{"compound": "amorphous InGaZnO4", "system": "Ga atom (neighbours O at 1.81, 1.86 and 1.88 Å; H at 1.58 Å; nearest metal Ga at 3.17 Å; 1.58 Å from the defect) at an O vacancy holding one H (charge +1; as H on metal; the missing O was bonded to 1 In, 1 Ga and 1 Zn; nearest metals Ga at 1.8 Å, Zn at 2.1 Å, In at 2.4 Å, Zn at 3.0 Å and Ga at 3.5 Å)", "method": "r2SCAN", "remark": "such values missed their lab check; a learned potential made the glass; includes a lasting rearrangement of the glass", "quadrupole coupling C_Q of ⁷¹Ga [MHz]": -12.8, "field-gradient asymmetry η": 0.63}